Calculated properties

SevenNet-l3i5 (machine-learned potential) run on 3C-SiC (F-43m), (1 1 0) slab, d_slab = 9.2 Å, hydrogen termination finished: surface energy γ relative to the bulk crystal and gas-phase H2 = -0.167 J/m²
PBE run on SiGe (Iba2), (100) surface, 13.5 Å film, hydrogen-capped (remark: doubtful: it includes the strain energy of another functional's geometry) finished: surface energy γ relative to the bulk crystal and gas-phase H2 = 0.211 J/m²
PBE run on zinc-blende SnGe, (1 1 0) slab, d_slab = 11.0 Å, hydrogen termination finished: surface energy γ relative to the bulk crystal and gas-phase H2 = 0.395 J/m²
PET-OMat-S (machine-learned potential) run on Si-XII, (10-10) slab, d_slab = 6.1 Å, hydrogen termination finished: surface energy γ relative to the bulk crystal and gas-phase H2 = 0.007 J/m²
SevenNet-l3i5 (machine-learned potential) run on hexagonal-diamond Ge (P6_3/mmc), (11-20) slab, d_slab = 6.1 Å, hydrogen termination finished: surface energy γ relative to the bulk crystal and gas-phase H2 = 0.446 J/m²
PET-MAD-S 1.6 (machine-learned potential) run on monoclinic SiSn (Cm), (0 1 0) slab, d_slab = 8.4 Å, hydrogen termination finished: surface energy γ relative to the bulk crystal and gas-phase H2 = 0.326 J/m²
WC run on lonsdaleite (C) (P6_3/mmc), (10-11) slab, d_slab = 6.8 Å, hydrogen termination (remark: doubtful: it includes the strain energy of another functional's geometry) finished: surface energy γ relative to the bulk crystal and gas-phase H2 = -0.936 J/m²
PBEsol run on rhombohedral Sn2GeSi (R3m), (11-20) slab, d_slab = 4.2 Å, hydrogen termination finished: surface energy γ relative to the bulk crystal and gas-phase H2 = 0.210 J/m²